First-principles data

* monoclinic Br2 Mn4 O7 Si1 Te1 (P21/m): r2SCAN+U+rVV10 interlayer binding energy without relaxation of the isolated layer 57.9 meV/Å², repeat distance per layer in the bulk 12.76 Å, shortest interatomic distance between layers 3.10 Å
* monoclinic H1 O4 P1 Sn1 (P21/c): r2SCAN+rVV10 interlayer binding energy without relaxation of the isolated layer 56.7 meV/Å², repeat distance per layer in the bulk 6.72 Å, shortest interatomic distance between layers 1.54 Å
* orthorhombic C2H6MgO6 (Pbca): r2SCAN+rVV10 interlayer binding energy without relaxation of the isolated layer 60.4 meV/Å², repeat distance per layer in the bulk 3.55 Å, shortest interatomic distance between layers 1.78 Å
* orthorhombic Cl3 Hg2 K1 O3 S1 (Cmc21): r2SCAN+rVV10 interlayer binding energy without relaxation of the isolated layer 61.7 meV/Å², repeat distance per layer in the bulk 10.71 Å, shortest interatomic distance between layers 3.13 Å
* triclinic Na2C6O4Br2·4H2O (P-1): r2SCAN+rVV10 interlayer binding energy without relaxation of the isolated layer 44.2 meV/Å², repeat distance per layer in the bulk 7.09 Å, shortest interatomic distance between layers 1.79 Å
* orthorhombic Cl1 H1 O3 Pb3 (Pmc21): r2SCAN+rVV10 interlayer binding energy without relaxation of the isolated layer 51.1 meV/Å², repeat distance per layer in the bulk 6.87 Å, shortest interatomic distance between layers 2.21 Å
* triclinic C8H5N4NaO4 (P-1): r2SCAN+rVV10 interlayer binding energy without relaxation of the isolated layer 34.2 meV/Å², repeat distance per layer in the bulk 6.66 Å, shortest interatomic distance between layers 1.76 Å
* triclinic C18H26K2N2O4S4 (P-1): r2SCAN+rVV10 interlayer binding energy without relaxation of the isolated layer 25.6 meV/Å², repeat distance per layer in the bulk 6.05 Å, shortest interatomic distance between layers 1.77 Å
* Na5P3O10·6H2O (P-1): r2SCAN+rVV10 interlayer binding energy without relaxation of the isolated layer 87.5 meV/Å², repeat distance per layer in the bulk 10.18 Å, shortest interatomic distance between layers 1.77 Å